Calculated properties

formula	space group	case	method	remark	result
antipolar Pbca phase of Hf0.5Zr0.5O2 with Pr substituted on 6.25% of the cation sites and 1.56% of the O sites vacant for charge compensation	-	stress-free, one quasi-random Hf15Zr15Pr2O63 cell	HSE06 on r2SCAN+rVV10 geometries	not checked against measurements; 4f levels left out	calculated band gap (counting any defect levels) 5.07 eV
a parallel bilayer of Bi2Se3 in AbCaB CaBcA stacking	-	sites lettered from the bottom, anions in capitals	optB86b-vdW	not checked against measurements	calculated band gap 0.53 eV
polar orthorhombic (Pca21) ZrO2 with Ba on 6.25% of the cation sites and compensating vacancies on 3.12% of the O sites	-	clamped to the polar phase's (001) plane at -2% biaxial strain, in its own lowest orientation, one quasi-random Zr30Ba2O62 cell	r2SCAN+rVV10	not checked against measurements	calculated band gap (counting any defect levels) 4.20 eV
tetragonal (P42/nmc) ZrO2 with Zn on 6.25% of the cation sites and W on 6.25% of the cation sites	-	stress-free, one quasi-random Zr28Zn2W2O64 cell	HSE06 on r2SCAN+rVV10 geometries	not checked against measurements	calculated band gap (counting any defect levels) 4.32 eV
antipolar orthorhombic (Pbca) HfO2 with Sc on 6.25% of the cation sites and compensating vacancies on 1.56% of the O sites	-	clamped to the polar phase's (001) plane at +1% biaxial strain, in its own lowest orientation, one quasi-random Hf30Sc2O63 cell	DFT-r2SCAN	not checked against measurements	calculated band gap (counting any defect levels) 4.09 eV
Hf0.75Zr0.25O2 (polar orthorhombic Pca2₁) doped with Al on 6.25% of the cation sublattice and charge-balanced by vacancies on 1.56% of O sites	-	stress-free, one quasi-random Hf23Zr7Al2O63 cell	r2SCAN+rVV10	not checked against measurements	calculated band gap (counting any defect levels) 4.13 eV
monoclinic P21/c ZrO2 with 6.25% cation-site Ga doping and 1.56% of O sites vacant for charge compensation	-	clamped to the polar phase's (001) plane at +1% biaxial strain, in its own lowest orientation, one quasi-random Zr30Ga2O63 cell	HSE06 on r2SCAN+rVV10 geometries	not checked against measurements	calculated band gap (counting any defect levels) 5.26 eV
monoclinic (P21/c) Hf0.75Zr0.25O2 with Si on 6.25% of the cation sites	-	stress-free, one quasi-random Hf23Zr7Si2O64 cell	DFT-HSE06	not checked against measurements	calculated band gap (counting any defect levels) 5.74 eV
w-Zn0.67Mg0.33O with 2.08% Si and 2.08% compensating vacancies on the cation sublattice	-	stress-free, one quasi-random Zn30Mg16SiO48 cell	r2SCAN+rVV10	the same calculation in HSE06 missed its lab check	calculated band gap (counting any defect levels) 1.54 eV
zinc blende ZnO with Na on 4.17% of the cation sites and Y on 4.17% of the cation sites	-	stress-free, one quasi-random Zn44Na2Y2O48 cell	r2SCAN+rVV10	the same calculation in HSE06 missed its lab check	calculated band gap (counting any defect levels) 0.94 eV
HfSSe-on-GaSe bilayer, AbbA BaC stacked, with the HfSSe layer ordered S-Hf-Se upward	-	sites lettered from the bottom, anions in capitals, strained to a common lattice	HSE06 on r2SCAN+rVV10 geometries	not checked against measurements	calculated band gap 1.51 eV
P21/c monoclinic phase of ZrO2 with Si dopants on 3.12% of cation sites and Sn co-dopants on 3.12%	-	stress-free, one quasi-random Zr30SiSnO64 cell	DFT-HSE06	not checked against measurements	calculated band gap (counting any defect levels) 5.27 eV
bilayer of GaSe-type Ga2SSe (S-Ga-Ga-Se from the bottom) on SnS2 in AbC AbbA stacking	-	sites lettered from the bottom, anions in capitals, strained to a common lattice	rev-vdW-DF2 with spin-orbit coupling	not checked against measurements	calculated band gap 0.81 eV
bilayer of MoSiGeN4 (N-Si-N-Mo-N-Ge-N from the bottom) on WSi2N4 in AbBcBbA BcCaCcB stacking	-	sites lettered from the bottom, anions in capitals, strained to a common lattice	HSE06 on r2SCAN+rVV10 geometries	not checked against measurements	calculated band gap 1.69 eV
strontium- and titanium-codoped wurtzite AlN, with 8.33% and 8.33% of cation sites occupied, respectively	-	stress-free, one quasi-random Al40Sr4Ti4N48 cell, uniform polarization reversal through the layered hexagonal structure	HSE06 on r2SCAN+rVV10 geometries	-	calculated band gap (at the transition state) 2.30 eV
orthorhombic Ca5Sn4O13	#36	-	HSE06 on r2SCAN+rVV10 geometries	-	calculated band gap 4.35 eV
layered hexagonal phase of AlN containing lithium at 2.08% and titanium at 4.17% of the cation sites, constrained to stay flat	-	stress-free, one quasi-random Al45Ti2LiN48 cell	DFT-r2SCAN	the same calculation in HSE06 missed its lab check	calculated band gap (counting any defect levels) 2.16 eV
Hf0.5Zr0.5O2 (polar orthorhombic Pca2₁) doped with Al on 12.5% of the cation sublattice and charge-balanced by vacancies on 3.12% of O sites	-	clamped to the polar phase's (001) plane at 0% biaxial strain, in its own lowest orientation, one quasi-random Hf14Zr14Al4O62 cell	r2SCAN+rVV10	not checked against measurements; the best-oriented polar phase is strongly distorted	calculated band gap (counting any defect levels) 3.81 eV
Fe-doped wurtzite GaN with Fe on 8.33% of cation sites	-	stress-free, one quasi-random Ga44Fe4N48 cell, uniform polarization reversal through the layered hexagonal structure	HSE06 on r2SCAN+rVV10 geometries	an electronic state is unsure	calculated band gap (at the transition state) 2.29 eV
polar orthorhombic (Pca21) ZrO2 with Y on 6.25% of the cation sites and Cl on 3.12% of the anion sites	-	stress-free, one quasi-random Zr30Y2O62Cl2 cell, uniform polarization reversal through the tetragonal structure	HSE06 on r2SCAN+rVV10 geometries	-	calculated band gap (at the transition state) 5.19 eV
rutile TiO2 with 1 B for Ti and 1 interstitial H in 16 formula units	-	lowest arrangement found, stress-free, space group P1	DD-PBE0 on r2SCAN+rVV10 geometries	not checked against measurements; the rutile cell can't hold a distortion that may lower it	calculated band gap 3.21 eV
lithium- and silicon-codoped wurtzite GaN, with 4.17% and 8.33% of cation sites occupied, respectively	-	stress-free, one quasi-random Ga42Si4Li2N48 cell, uniform polarization reversal through the layered hexagonal structure	HSE06 on r2SCAN+rVV10 geometries	-	calculated band gap (at the transition state) 2.67 eV
orthorhombic antipolar ZrO2 (space group No. 61, Pbca) containing cerium on 6.25% of its cation sites	-	clamped to the polar phase's (111) plane at +1% biaxial strain, in its own lowest orientation, one quasi-random Zr30Ce2O64 cell	HSE06 on r2SCAN+rVV10 geometries	not checked against measurements	calculated band gap (counting any defect levels) 3.99 eV
NaCl-type Zn0.67Mg0.33O with Be substituting 4.17% of the cations	-	stress-free, one quasi-random Zn30Mg16Be2O48 cell	HSE06 on r2SCAN+rVV10 geometries	this method missed its lab check	calculated band gap (counting any defect levels) 3.58 eV
Ca-doped t-HfO2 (P42/nmc) with 3.12% cation substitution, 1.56% charge-compensating and 1.56% uncompensated O vacancies per O site	-	stress-free, one quasi-random Hf31CaO62 cell	r2SCAN+rVV10	not checked against measurements; the tetragonal cell is distorted, and is tetragonal only on average	calculated band gap (counting any defect levels) 1.73 eV
monoclinic (P21/c) ZrO2 with Mg on 6.25% of the cation sites and Mo on 6.25% of the cation sites	-	stress-free, one quasi-random Zr28Mg2Mo2O64 cell	DFT-r2SCAN	not checked against measurements	calculated band gap (counting any defect levels) 2.18 eV
polar orthorhombic (Pca21) HfO2 with La on 6.25% of the cation sites and compensating vacancies on 1.56% of the O sites	-	clamped to the polar phase's (001) plane at 0% biaxial strain, in its own lowest orientation, one quasi-random Hf30La2O63 cell	HSE06 on r2SCAN+rVV10 geometries	not checked against measurements	calculated band gap (counting any defect levels) 5.05 eV
polar orthorhombic (Pca21) Hf0.25Zr0.75O2 with Sc on 6.25% of the cation sites and compensating vacancies on 1.56% of the O sites	-	stress-free, one quasi-random Zr23Hf7Sc2O63 cell, uniform polarization reversal through the tetragonal structure	HSE06 on r2SCAN+rVV10 geometries	-	calculated band gap (at the transition state) 5.47 eV
sphalerite-type ZnO with Li and In occupying 16.7% and 16.7% of the cation sublattice, respectively	-	stress-free, one quasi-random Zn32Li8In8O48 cell	HSE06 on r2SCAN+rVV10 geometries	this method missed its lab check	calculated band gap (counting any defect levels) 2.12 eV
a bilayer of α-In2Se3-type In2Te3 (fourfold side down) on α-In2Se3-type In2Te3 (fourfold side up) in AcBbA CbBaC stacking	-	sites lettered from the bottom, anions in capitals	optB86b-vdW	not checked against measurements	calculated band gap 0.39 eV
zinc blende ZnO with Se on 4.17% of the anion sites	-	stress-free, Zn48O46Se2 cell	HSE06 on r2SCAN+rVV10 geometries	this method missed its lab check	calculated band gap (counting any defect levels) 2.13 eV
wurtzite Al0.67Sc0.33N with C and O substituting for 2.08% and 2.08% of the anions, respectively	-	stress-free, one quasi-random Al32Sc16CN46O cell	DFT-PBEsol	the same calculation in HSE06 missed its lab check	calculated band gap (counting any defect levels) 2.49 eV